DFT results

| crystal | symmetry | case | functional | remark | result |
|---|---|---|---|---|---|
| cleavage of fluorine from surface-bound SiClF3, with SiClF2 and F both staying adsorbed, on TaSi2(10-12) terminated by silicon | - | - | rev-vdW-DF2 | this method missed its lab check; the saddle is mainly another motion than the bond's breaking | activation energy (Ea) relative to the adsorbed reactant state 0.62 eV; Ea,app (from the gas-phase reactant) 0.35 eV |
| diamond cubic Si | Fd-3m | Sb on Si's site, charge +1, no free-carrier scattering | r2SCAN + T-matrix and Boltzmann transport | this method missed its lab check on dopants that give free carriers | threshold defect concentration (10% decrease in lattice thermal conductivity κ_lat, 300 K) 3.3e+18 cm⁻³; threshold defect concentration (50% decrease in lattice thermal conductivity κ_lat, 300 K) 7.7e+19 cm⁻³ |
| clean amorphous InGaZnO4 | - | surface Zn atom (bonded to 3 O, and to O of the adsorbate; 1.5 Å below the adsorbate-free surface's top heavy atom) beside intact adsorbed CO2, adsorption density 0.86 nm⁻² | r2SCAN+rVV10 | one small patch, and a learned potential made the glass; a bond of the surface opens | Zn-O bond length (min) 1.91 Å; longest Zn–O bond 2.07 Å; Zn–O bond length to the adsorbate 2.00 Å |
| the reaction AlF* → Al* + F* on Mo(110) | - | - | optB88-vdW//rev-vdW-DF2 | this method puts whole depositions too far uphill | reaction energy relative to isolated adsorbed species, without coadsorbate interactions 0.66 eV |
| Hf(NH)F4 on Hf/N-terminated HfN(100) | - | - | RPBE//rev-vdW-DF2 | the same calculation in rev-vdW-DF2 missed its lab check; the program warned about an electronic state | energy of formation from Hf(s), HF(g), NH3(g) and H2(g) -10.30 eV |
| initially bare Ge(100), with buckled dimers (p(2×2)), after adsorbing 6.3 Cl per nm² | - | reaction 1/2 Cl2(g) → Cl(surface), 1.28 nm² cell | HSE06//r2SCAN+rVV10 | r2SCAN+rVV10 missed its lab check on metals | cumulative average reaction energy up to this coverage, starting from zero -2.05 eV; mean ΔE_rxn from 4.7 nm⁻² up to this coverage -2.00 eV |
| polar o-Hf0.5Zr0.5O2 with 6.25% of the cations replaced by Ni and 3.12% of the O sites left vacant as compensation | - | unstressed, a single quasi-random Hf15Zr15Ni2O62 supercell, uniform P reversal in which polar and spacer layers trade places | PBEsol | not checked against measurements | activation barrier for ferroelectric switching 51.2 meV per formula unit; end-point energy difference of the switching path (final minus initial) at fixed dopant arrangement 36.4 meV per formula unit; spontaneous polarization Ps (half the switched charge along c) 45.0 μC/cm² |
| free-standing (001) slab of tetragonal (P42/nmc) ZrO2 with 6 cation layers | - | Miller indices refer to a 3.6 × 3.6 × 5.2 Å cell, 1 O per 26 Å² cell on each surface replaced by 2 Cl each | r2SCAN+rVV10 | not checked against measurements; it may have no barrier to the lower form; only metastable | γ_surf (mean of both faces, relative to the crystal and free HCl and H2O at 0 K) 1.33 J m-2; relative energy (references: monoclinic P21/c bulk, free HCl and free H2O, 0 K) 419.2 meV per cation; total-energy change per oxygen atom of the bare film replaced by 2 Cl, with uptake of HCl and release of H2O (exothermic if negative) -0.510 eV; E − E_min (E_min: lowest energy found for this film) 169 meV per cation; absolute vacuum-level difference between the two surfaces 0.00 eV; ionisation energy change ΔIE from the bare film (bulk band-edge reference, two-face average) 1.30 eV |